Calculations on a W_Al substitutional defect at the Σ3 (112)[1-10] symmetric tilt GB in Al₃Sc (L1_2) (one solute atom per 1.64 nm²) with r²SCAN (remark: not checked against measurements; the host has moments that may be an artifact; the cut leaves faces that lie above the crystal's plain ones) yield a Rice-Wang ΔW_sep per solute, most favorable free-surface site on either side of the fracture (< 0 embrittling) of 0.57 eV, a Δ(2γ_int), solute at its most stable site on either fracture surface of 0.06 J/m² and a surface segregation energy from a substitutional site in bulk Al₃Sc, solute at its most stable site on either fracture surface (negative if bound) of -0.12 eV.